Computed values

Within PET-OMat-S (machine-learned potential), V3Mn (Cmmm) (remark: without LO-TO splitting) is found to have a top optical phonon of 267 cm⁻¹.

V2WNb (Fm-3m) was studied in DFT-PBEsol (remark: without LO-TO splitting), where its top optical phonon equals 272 cm⁻¹.